A sheet of Au2BrI (P42cm) (2 monolayers) was studied in r2SCAN, where its electron effective mass m* equals 1.09 mₑ.